Calculated properties

crystal	system	functional	remark	net Cu GPC at 400 °C [atoms/nm²]
thermal Cu(hfac)2/N2H4 ALD process for Cu on Cu(111)	doses: 10 Pa for 2 s then 100 Pa for 10 s, with 5 s purges, hfac: hexafluoroacetylacetonate	a mean-field microkinetic model on r2SCAN+rVV10//rev-vdW-DF2 (worse than guessing on published processes)	this model missed its lab check; the precursor already loosens a ligand as it lands; the model has no sink for the precursor's carbon, so any that stays limits growth; self-limited growth, with solid C favoured	0.38